First-principles data

[PBEsol] HfZrTiN₃ [P2₁/m, #11]: N(E) within ~0.4 eV of EF = 0.343 states/eV per atom, ΔE relative to the P2/m configuration = -3.815 meV atom⁻¹
[PBEsol] Mn₅Ga₂Ge [I4̄m2, #119] (remark: not the ground state): N(E) within ~0.4 eV of EF = 1.035 states/eV per atom, largest atomic spin magnetic moment = 2.496 μB
[rev-vdW-DF2] VW₃Se₈ [Pmm2, #25]: N(E) within ~0.4 eV of EF = 0.352 states/eV per atom
[r2SCAN+SOC] Ta₈Ru₃Zn [P4/mmm, #123], pressurized to 4 GPa: N(E) within ~0.4 eV of EF = 0.700 states/eV per atom
[r2SCAN] Ca₂PdGa₃ [Fmmm, #69]: N(E) within ~0.4 eV of EF = 0.467 states/eV per atom
[LDA] CrAu2 [I4/mmm]: N(E) within ~0.4 eV of EF = 0.739 states/eV per atom, largest atomic spin magnetic moment = 3.252 μB, MAE (positive for easy axis) = -0.019 meV atom⁻¹, MCA energy density (+ easy axis, − easy plane) = -0.192 MJ/m³, orbital contribution to the magnetic moment of the most magnetic element = -0.045 μB
[HSE06] Sc₅Ge₃ [P6₃/mcm, #193], +0.8% [11̄00] uniaxial strain: N(E) within ~0.4 eV of EF = 0.422 states/eV per atom, energy difference ΔE with respect to the unstrained lattice = 0.793 meV atom⁻¹, σ (uniaxial, tension positive) = 1.575 GPa
[r2SCAN] Fe₅Ni₆Al [Immm, #71], -0.75% [001] uniaxial strain: N(E) within ~0.4 eV of EF = 0.583 states/eV per atom, degree of spin polarisation around EF = -48.09 %, largest atomic spin magnetic moment = 2.938 μB
[r2SCAN] W₃AlN₄ [Fmm2, #42]: N(E) within ~0.4 eV of EF = 0.311 states/eV per atom
[PBEsol] Pd9AuSn2 [P4/mmm]: N(E) within ~0.4 eV of EF = 0.784 states/eV per atom, arithmetic mean of the Voigt and Reuss shear moduli = 43.80 GPa, E_Hill = 121.8 GPa, C11 = 211.8 GPa, C12 = 172.9 GPa, C13 = 167.1 GPa
[r2SCAN] Ni₈Al₂P [Immm, #71]: N(E) within ~0.4 eV of EF = 0.690 states/eV per atom
[r2SCAN] Nb₄GaC₃ [P6₃/mmc, #194], (0001)-plane biaxial strain: -1.6%: N(E) within ~0.4 eV of EF = 0.304 states/eV per atom, energy difference ΔE with respect to the unstrained lattice = 9.792 meV atom⁻¹, mean in-plane stress σ∥ (positive = tensile) = -7.658 GPa